{"formula": "near-interface Ge DB (three Ge back bonds) with extra H in GeO2/Ge(001)", "case": "Ge side of interface 2, d = 1.5 Å", "xc": "r2SCAN meta-GGA", "remark": "one site in one model; shallow levels aren't counted; a lower structure may be missing", "q for all EF within the Ge band gap [e]": 0.00}